First-principles data

- MgGa2S2Se2 in C2, No. 5, (001) in-plane biaxial strain of +2.25%, no out-of-plane cell relaxation: PBE strain energy per atom 6.818 meV/atom, average in-plane normal stress (+ tensile, − compressive) 1.829 GPa
- barium titanium tin oxide (Ba2TiSnO6) in Fm-3m, No. 225, (001) in-plane biaxial strain of +0.8%: rigid-ion Morse (force field) strain energy per atom 1.260 meV/atom, average in-plane normal stress (+ tensile, − compressive) 1.862 GPa
- calcite-type AlBO3, (0001) in-plane biaxial strain of -1.5%: PET-OMat-S (machine-learned potential) strain energy per atom 6.189 meV/atom, average in-plane normal stress (+ tensile, − compressive) -8.470 GPa
- Zr2CN in P4/mmm, No. 123, [001] axis strained uniaxially by -3%: MACE-MPA-0 (machine-learned potential) strain energy per atom 18.33 meV/atom, stress along the uniaxial loading direction (positive for tension) -16.07 GPa
- MnFe2 intermetallic in C2/m, No. 12, (001) in-plane biaxial strain of +1.5%: PBEsol (remark: doubtful) strain energy per atom 7.344 meV/atom
- alpha-cristobalite SiO2 in P43212, -2% uniaxial strain along [110]: Vashishta (force field) strain energy per atom 0.902 meV/atom, stress along the uniaxial loading direction (positive for tension) -1.050 GPa
- ordered W0.5Mo0.5Si2 in P2, No. 3, (001) in-plane biaxial strain of -1.5%: PET-OMat-S (machine-learned potential) strain energy per atom 7.006 meV/atom, average in-plane normal stress (+ tensile, − compressive) -5.664 GPa
- W4SSe6Te in Cm, -0.75% biaxial strain in the (100) plane: PET-OMat-S+D3(BJ) (machine-learned potential) strain energy per atom 1.516 meV/atom, average in-plane normal stress (+ tensile, − compressive) -1.630 GPa